Q: What does r2SCAN with hybrid band edges give for the GaN/a-Si0.8Zn0.2O1.8 interface (remark: a learned potential made the glass; this method failed a lab check: barrier for electrons)?
A: The conduction band lineup (Si0.8Zn0.2O1.8 measured from GaN) is 2.66 eV.

Q: What does r2SCAN+rVV10 with HSE06 band edges give for a film of hexagonal Ru2B3(10-10) on tetragonal ZnGeAs2(101) (remark: this method failed a lab check: a barrier's change between two metals on one substrate)?
A: The n-type Schottky barrier height is 0.441 eV and the p-type Schottky barrier height is 0.580 eV.

Task: estimate the r2SCAN+rVV10 with HSE06 band edges result for Rh(111) on SnO2(110) (rutile structure).
Answer: n-type Schottky barrier height 0.151 eV

Task: estimate the r2SCAN+rVV10 with HSE06 band edges result for a film of body-centered cubic Ta(110) on rhombohedral ZnSnF6(01-12) (remark: this method failed a lab check: a barrier's change between two metals on one substrate).
Answer: n-type Schottky barrier height 0.157 eV and p-type Schottky barrier height 6.17 eV

Q: What does r2SCAN+rVV10 with HSE06 band edges give for Pmmn TaNi3(100) on P63/mmc BN(0001), fit 2 (remark: this method failed a lab check: a barrier's change between two metals on one substrate)?
A: The n-type Schottky barrier height is 2.33 eV and the p-type Schottky barrier height is 3.19 eV.

Q: What does r2SCAN with HSE06 band edges give for the Au/AlGaAs2(110) interface (remark: this method failed a lab check: a barrier's change between two contacts on one III–V crystal; this method failed a lab check: a barrier's change between two nitrides or other such compounds on Si or Ge)?
A: The n-type Schottky barrier height is 1.13 eV and the p-type Schottky barrier height is 0.605 eV.

Q: What does r2SCAN with HSE06 band edges give for the TiGe2/SiGe(100) interface?
A: The n-type Schottky barrier height is 0.746 eV and the p-type Schottky barrier height is 0.288 eV.

Q: What does r2SCAN+rVV10 with HSE06 band edges give for a film of Mo(110) on SrF2(111)?
A: The n-type Schottky barrier height is 2.70 eV.

Task: estimate the r2SCAN+rVV10 with HSE06 band edges result for a film of cubic TiN(100) on tetragonal CuBSe2(110) (remark: this method failed a lab check: a barrier's change between two metals on one substrate).
Answer: n-type Schottky barrier height 0.819 eV and p-type Schottky barrier height 1.53 eV

Task: estimate the r2SCAN+rVV10 with HSE06 band edges result for a film of hexagonal Ti2AlC(0001) on wurtzite-derived Zn2PN3(100) (remark: this method failed a lab check: a barrier's change between two metals on one substrate).
Answer: n-type Schottky barrier height 1.48 eV and p-type Schottky barrier height 2.73 eV

Q: What does r2SCAN+rVV10 with HSE06 band edges give for a film of hexagonal V2AlC(0001) on trigonal BaMg2Sb2(0001) (remark: this method failed a lab check: a barrier's change between two metals on one substrate)?
A: The n-type Schottky barrier height is 0.227 eV and the p-type Schottky barrier height is 0.939 eV.

Q: What does r2SCAN+rVV10 with HSE06 band edges give for P4/mmm Sr2Nb5O9(001) on P-4m2 InGaAs2(001) [zincblende (100)] (remark: this method failed a lab check: a barrier's change between two metals on one substrate)?
A: The n-type Schottky barrier height is -0.306 eV and the p-type Schottky barrier height is 0.865 eV.

Q: What does r2SCAN with HSE06 band edges give for Er on InGaP2(001) (remark: this method failed a lab check: a barrier's change between two contacts on one III–V crystal; this method failed a lab check: a barrier's change between two nitrides or other such compounds on Si or Ge; 4f levels left out)?
A: The n-type Schottky barrier height is 0.417 eV and the p-type Schottky barrier height is 1.32 eV.

Task: estimate the r2SCAN+rVV10 with HSE06 band edges result for a film of cubic Ni3Ge(110) on cubic CsPbF3(110) (remark: this method failed a lab check: a barrier's change between two metals on one substrate).
Answer: n-type Schottky barrier height 1.17 eV and p-type Schottky barrier height 1.59 eV

Q: What does r2SCAN+rVV10 with HSE06 band edges give for a film of Ru(0001) on NaCl(110)?
A: The n-type Schottky barrier height is 2.63 eV.

Q: What does r2SCAN+rVV10 with HSE06 band edges give for a film of rock-salt NbN(100) on orthorhombic SiS2(010) (remark: this method failed a lab check: a barrier's change between two metals on one substrate)?
A: The n-type Schottky barrier height is 0.402 eV and the p-type Schottky barrier height is 3.47 eV.

Task: estimate the r2SCAN+rVV10 with HSE06 band edges result for a film of 3C-Ag(100) on cubic Rb2SnCl6(111), fit 4 (remark: this method failed a lab check: a barrier's change between two metals on one substrate).
Answer: n-type Schottky barrier height 0.322 eV and p-type Schottky barrier height 3.45 eV

Task: estimate the r2SCAN+rVV10 with HSE06 band edges result for a film of cubic FeCo(110) on cubic AlP(110) (remark: this method failed a lab check: a barrier's change between two metals on one substrate).
Answer: n-type Schottky barrier height 0.525 eV and p-type Schottky barrier height 1.74 eV

Task: estimate the r2SCAN+rVV10 with HSE06 band edges result for a film of NiAs-type RhTe(10-11) on orthorhombic SrZnO2(100), fit 2 (remark: this method failed a lab check: a barrier's change between two metals on one substrate).
Answer: n-type Schottky barrier height 2.63 eV and p-type Schottky barrier height 1.22 eV

Q: What does r2SCAN+rVV10 with HSE06 band edges give for R-3m PdCoO2(0001) on P2/c ScTaO4(110) (remark: this method failed a lab check: a barrier's change between two metals on one substrate)?
A: The n-type Schottky barrier height is 2.04 eV and the p-type Schottky barrier height is 3.75 eV.

Q: What does r2SCAN+rVV10 with HSE06 band edges give for CuPd(110) on CaTiO3(001) (orthorhombic perovskite structure)?
A: The n-type Schottky barrier height is 0.374 eV.

Q: What does r2SCAN+rVV10 with HSE06 band edges give for a film of face-centered cubic Al(100) on monoclinic TaON(11-1) (remark: this method failed a lab check: a barrier's change between two metals on one substrate)?
A: The n-type Schottky barrier height is 0.365 eV and the p-type Schottky barrier height is 2.71 eV.

Task: estimate the r2SCAN+rVV10 with HSE06 band edges result for a film of body-centered cubic K(110) on rhombohedral MoS2(0001) (remark: this method failed a lab check: a barrier's change between two metals on one substrate).
Answer: n-type Schottky barrier height 0.366 eV and p-type Schottky barrier height 1.04 eV

Q: What does r2SCAN+rVV10 with HSE06 band edges give for a film of inverse perovskite Ti3AlN(100) on orthorhombic Rb2PtS2(001) (remark: this method failed a lab check: a barrier's change between two metals on one substrate)?
A: The n-type Schottky barrier height is 1.84 eV and the p-type Schottky barrier height is 0.567 eV.